Simulation summary

PBEsol run on corundum-type gallia, W incorporated on the Ga sublattice (W_{Ga}), charge state +3 finished: on-site force constant of W (softest direction) = 37.0 eV/Å², on-site force constant of W (intermediate direction) = 43.4 eV/Å², on-site force constant of W (stiffest direction) = 43.4 eV/Å²